TiGeSi2O8 (space group C2) was studied in r2SCAN meta-GGA, where its mean distance from Ge to its 4 nearest neighbours equals 1.735 Å and its mean distance from Ti to its 4 nearest neighbours equals 1.803 Å.
Within DFT (PBE), GeSiN2O (space group Cm) is found to have a mean distance from Ge to its 4 nearest neighbours of 1.827 Å.
Within DFT (PBE), SnGeSi$_4$O$_{12}$ (space group C2) is found to have a mean distance from Ge to its 4 nearest neighbours of 1.774 Å and a mean distance from Sn to its 4 nearest neighbours of 1.941 Å.
PbGeSi4N8 (space group Pm) was studied in DFT (PBEsol), where its mean distance from Ge to its 4 nearest neighbours equals 1.834 Å and its mean distance from Pb to its 4 nearest neighbours equals 2.064 Å.
Within DFT (PBE), Si$_3$GeN$_4$O$_2$ (space group P1) is found to have a mean distance from Ge to its 4 nearest neighbours of 1.826 Å.
Within DFT (PBE), SnGeSi$_8$C$_{10}$ (space group P1) is found to have a mean distance from Ge to its 4 nearest neighbours of 1.993 Å.
Within DFT (PBEsol), Si$_3$C$_2$Ge (space group P2$_1$) is found to have a mean distance from Ge to its 4 nearest neighbours of 2.325 Å.
SiGeO4 (space group C2221) was studied in r2SCAN meta-GGA, where its mean distance from Ge to its 4 nearest neighbours equals 1.735 Å.
Within DFT (PBE), SiGe$_2$N$_4$ (space group Imma) is found to have a mean distance from Ge to its 4 nearest neighbours of 1.943 Å.
SnGeSi$_{10}$ (space group Pm) was studied in DFT (PBEsol), where its mean distance from Ge to its 4 nearest neighbours equals 2.445 Å and its mean distance from Sn to its 4 nearest neighbours equals 2.553 Å.
SnGeSi$_2$O$_8$ (space group C2) was studied in DFT (PBEsol), where its mean distance from Ge to its 4 nearest neighbours equals 1.761 Å and its mean distance from Sn to its 4 nearest neighbours equals 1.941 Å.